Calculated properties

Compound; System; Method; Remark; Result
fcc Cu(100) with 7.8 × 10¹⁴ F atoms/cm², randomly deposited and annealed; configurational average (2 samples), supercell area A = 102 Å²; r²SCAN + Boltzmann transport; this method missed its lab check; "diffuseness 1 - p of electron scattering (share of drift momentum lost, 0 if specular) 0.375; added resistivity times thickness per surface of a thick film 4.28 μΩ cm nm"
CsCl-type RuAl(110) roughened by a half-monolayer strip of its own atoms between two straight steps; terrace width of about 12.7 Å, 76 Å² surface unit cell; PBEsol + Boltzmann transport; the same calculation in r2SCAN missed its lab check on pure metals; "diffuseness 1 - p of electron scattering (share of drift momentum lost, 0 if specular) 0.645; added resistivity times thickness per surface of a thick film (averaged over current directions) 7.01 μΩ cm nm; added resistivity times thickness per surface of a thick film (current along [001], parallel to the steps) 1.45 μΩ cm nm; added resistivity times thickness per surface of a thick film (current along [1-10], across the steps) 12.57 μΩ cm nm"